DFT results

We ran PBE+D3(BJ) on NbPtSe4 in C2/m and found that its average DOS within approximately ±0.2 eV of the Fermi level is 0.628 states/eV per atom. When Y3TiO6 in P-62m is calculated with DFT-PBEsol, the average DOS within approximately ±0.2 eV of the Fermi level is 0.477 states/eV per atom, the spin polarization near E_F is 69.58 % and the maximum atom-resolved spin moment is 0.513 μ_B. We ran RPBE on TaMoN2 in P-6m2 and found that its average DOS within approximately ±0.2 eV of the Fermi level is 0.412 states/eV per atom. When ZrSe2 in P-3m1 (at 3 GPa) is calculated with rev-vdW-DF2, the average DOS within approximately ±0.2 eV of the Fermi level is 0.115 states/eV per atom. When rock salt zirconium mononitride (+2.4% biaxial strain in the (001) plane) is calculated with DFT-r2SCAN, the average DOS within approximately ±0.2 eV of the Fermi level is 0.337 states/eV per atom, the ⟨v_F⟩ is 9.986 10⁵ m/s, the energy relative to the unstrained structure is 24.55 meV/atom and the average in-plane stress (tensile positive) is 12.88 GPa. We ran DFT-PBEsol on Sr2HfMnO6 in P4/mmm (+2.4% biaxial strain in the (001) plane, other dimensions held) (remark: not the ground state; doubtful) and found that its average DOS within approximately ±0.2 eV of the Fermi level is 0.212 states/eV per atom and its spin polarization near E_F is 85.56 %. When TaNbVN3 in P3m1 is calculated with DFT-r2SCAN, the average DOS within approximately ±0.2 eV of the Fermi level is 0.086 states/eV per atom. When Sn2SSe2Te in P3m1 is calculated with PBE+D3(BJ), the average DOS within approximately ±0.2 eV of the Fermi level is 0.469 states/eV per atom. When 1T-vanadium disulfide in P-3m1 (on the lattice of VSe2) is calculated with DFT (LDA), the average DOS within approximately ±0.2 eV of the Fermi level is 0.863 states/eV per atom, the ⟨v_F⟩ is 2.557 10⁵ m/s and the maximum atom-resolved spin moment is 0.000 μ_B. When Sr4Bi2PN in Amm2 is calculated with r2SCAN+SOC (remark: doubtful), the average DOS within approximately ±0.2 eV of the Fermi level is 0.300 states/eV per atom. When TiHf in Pmm2 is calculated with DFT-r2SCAN, the average DOS within approximately ±0.2 eV of the Fermi level is 0.783 states/eV per atom. When TaTi2Al6 in C222 is calculated with DFT-r2SCAN, the average DOS within approximately ±0.2 eV of the Fermi level is 0.992 states/eV per atom. When TaWN2 in P-6m2 is calculated with revTPSS, the average DOS within approximately ±0.2 eV of the Fermi level is 0.411 states/eV per atom and the ⟨v_F⟩ is 5.499 10⁵ m/s. When FeCoMn2 in F-43m (+2% biaxial strain in the (111) plane, other dimensions held) is calculated with DFT-PBE, the average DOS within approximately ±0.2 eV of the Fermi level is 0.980 states/eV per atom, the ⟨v_F⟩ is 1.685 10⁵ m/s, the spin polarization near E_F is 69.62 %, the maximum atom-resolved spin moment is 2.679 μ_B, the energy relative to the unstrained structure is 12.27 meV/atom and the average in-plane stress (tensile positive) is 8.221 GPa. When TiHfSi4 in F222 is calculated with DFT-r2SCAN, the average DOS within approximately ±0.2 eV of the Fermi level is 0.321 states/eV per atom. When Ta2Nb2Si3Ge in Pm (+1.5% biaxial strain in the (001) plane) is calculated with DFT (LDA), the average DOS within approximately ±0.2 eV of the Fermi level is 0.459 states/eV per atom. When IrCu5 in R-3m (at 6 GPa) is calculated with r2SCAN+rVV10, the average DOS within approximately ±0.2 eV of the Fermi level is 0.551 states/eV per atom. When LaScNiO4 in I4mm is calculated with DFT-PBEsol, the average DOS within approximately ±0.2 eV of the Fermi level is 0.259 states/eV per atom, the spin polarization near E_F is -61.56 % and the maximum atom-resolved spin moment is 0.323 μ_B. We ran DFT-PBEsol on W2Ti2Si3Ge in Pmm2 and found that its average DOS within approximately ±0.2 eV of the Fermi level is 0.408 states/eV per atom. We ran DFT-r2SCAN on ZrMoN2 in P-6m2 and found that its average DOS within approximately ±0.2 eV of the Fermi level is 0.382 states/eV per atom and its ⟨v_F⟩ is 4.454 10⁵ m/s. When chromium niobate (CrNbO4) in Cmmm (+2.25% uniaxial strain along [010]) is calculated with revPBE, the average DOS within approximately ±0.2 eV of the Fermi level is 0.160 states/eV per atom, the spin polarization near E_F is 95.16 % and the maximum atom-resolved spin moment is 2.788 μ_B. We ran DFT (LDA) on rock-salt ZrS in Fm-3m and found that its average DOS within approximately ±0.2 eV of the Fermi level is 0.630 states/eV per atom and its ⟨v_F⟩ is 8.186 10⁵ m/s. When cadmium tin phosphide (CdSnP2) in P3m1 is calculated with PBE+D3(BJ), the average DOS within approximately ±0.2 eV of the Fermi level is 0.139 states/eV per atom. When NbReS4 in R3m (at 1.5 GPa) is calculated with PBE+D3(BJ), the average DOS within approximately ±0.2 eV of the Fermi level is 0.593 states/eV per atom, the spin polarization near E_F is 14.74 % and the maximum atom-resolved spin moment is 0.253 μ_B. When Co4AlGe3 in R3 is calculated with DFT-r2SCAN, the average DOS within approximately ±0.2 eV of the Fermi level is 0.345 states/eV per atom, the spin polarization near E_F is 2.22 % and the maximum atom-resolved spin moment is 0.860 μ_B. We ran LAK on AuAgSn2 in P-3m1 and found that its average DOS within approximately ±0.2 eV of the Fermi level is 0.315 states/eV per atom and its ⟨v_F⟩ is 11.56 10⁵ m/s. When TiMoIr3Co3 in P-4m2 (+2% biaxial strain in the (001) plane) is calculated with DFT-PBE, the average DOS within approximately ±0.2 eV of the Fermi level is 0.767 states/eV per atom, the energy relative to the unstrained structure is 13.85 meV/atom and the average in-plane stress (tensile positive) is 8.134 GPa. We ran DFT-r2SCAN on TaGe in F-43m and found that its average DOS within approximately ±0.2 eV of the Fermi level is 0.698 states/eV per atom and its ⟨v_F⟩ is 4.264 10⁵ m/s. When TaTi3Si4 in Pmmm is calculated with DFT-PBEsol, the average DOS within approximately ±0.2 eV of the Fermi level is 0.578 states/eV per atom. We ran DFT-PBEsol on Cr4MnFeB4 in P4/m (-0.75% uniaxial strain along [001]) and found that its average DOS within approximately ±0.2 eV of the Fermi level is 0.760 states/eV per atom, its spin polarization near E_F is 0.53 %, its maximum atom-resolved spin moment is 1.456 μ_B, its energy relative to the unstrained structure is 0.548 meV/atom and its uniaxial stress (+ tensile, − compressive) is -2.770 GPa. We ran optB88-vdW on bcc tantalum metal (+4.5% biaxial strain in the (110) plane, other dimensions held) and found that its average DOS within approximately ±0.2 eV of the Fermi level is 1.552 states/eV per atom, its ⟨v_F⟩ is 5.184 10⁵ m/s, its energy relative to the unstrained structure is 88.92 meV/atom and its average in-plane stress (tensile positive) is 15.36 GPa. When Ti2VS4Se2 in P3m1 is calculated with DFT (LDA), the average DOS within approximately ±0.2 eV of the Fermi level is 0.438 states/eV per atom, the spin polarization near E_F is 6.00 % and the maximum atom-resolved spin moment is 0.652 μ_B.